First-principles data

Calculations on CdSb₂Sr₂ (Cmc2₁, no. 36) with hybrid DFT (HSE06) yield a theoretical smallest valence-to-conduction band separation at the same k-point of 1.27 eV and a ρ of 5.17 g/cm^3. With r²SCAN+D4, we obtain for AgAlS2 (Ibam) a formation energy per atom of -0.87 eV per atom. With HSE06, of the electrons alone, at long wavelengths, we obtain for Ca2Te3O8 (C2/c) an optical birefringence of 0.208 and a refractive index (RI) of 1.733. Calculations on ordered Na₀.₅Li₀.₅AgTe (Pmn2₁, no. 31) with r²SCAN+rVV10 yield a net magnetic moment μ of 0.00 Bohr magnetons per atom. With DFT (r2SCAN), we obtain for CoPTa₄ (P4/mcc, no. 124) a net magnetic moment μ of 0.00 Bohr magnetons per atom. Calculations on ordered Ba₀.₅Sr₀.₅Mg₂ (P6₃mc, no. 186) with DFT (PBE) yield a net magnetic moment μ of 0.00 Bohr magnetons per atom. With DFT (r2SCAN), we obtain for LiNi₂Ti (Fm-3m, no. 225) a net magnetic moment μ of 0.00 Bohr magnetons per atom. Calculations on La₂NSb (P4/nmm, no. 129) with r²SCAN+rVV10 yield a ρ of 6.40 g/cm^3, a ΔE vs. competing phases of -39 meV per atom, an atomization energy per atom of 5.62 eV per atom and a total DOS at the Fermi energy of 0.05 per eV per atom.